Computed values

Formula  Symmetry  Theory  Branch-point energy relative to the valence band maximum [eV]
strontium trisulfide  No. 113  an estimate of the branch point (r2SCAN)  0.67
Ba6BiP3  P21/m  an estimate of the branch point (r2SCAN+rVV10)  0.16
aluminum nitride  -  an estimate of the branch point (r2SCAN)  2.76
pyroxene-type BiGaO<sub>3</sub>  -  an estimate of the branch point (r2SCAN)  1.73
Ca<sub>5</sub>Ga<sub>2</sub>As<sub>6</sub>  No. 55  an estimate of the branch point (r2SCAN)  0.01
Sr<sub>5</sub>Ga<sub>6</sub>O<sub>14</sub>  No. 14  an estimate of the branch point (r2SCAN)  2.92
TlIn2GaTe4  I222  an estimate of the branch point (r2SCAN)  0.14
zinc(II) selenide  -  an estimate of the branch point (r2SCAN)  1.27